We ran ωB97M-V//r2SCAN+rVV10 with a CCSD(T) cluster correction on the reaction O-Ga(NMe2)2* + H → O-Ga(NMe2)* + HNMe2 (ligand's removal by a hydrogen atom; following O-H* + Ga(NMe2)3 → O-Ga(NMe2)2* + HNMe2; the grafted Ga is bonded to one O and one OH of the surface) on α-cristobalite SiO2(101) with 4.9 single silanols per nm² (1.63 nm² cell) (remark: not checked against measurements) and found that its pre-reaction adsorption energy, negative when bound is 0.00 eV, its reaction energy with both reactants and products at infinite separation is -0.61 eV, its reaction energy ΔE, separated reactants → adsorbed products (before desorption) is -1.61 eV and its desorption energy of the gaseous product is 0.99 eV.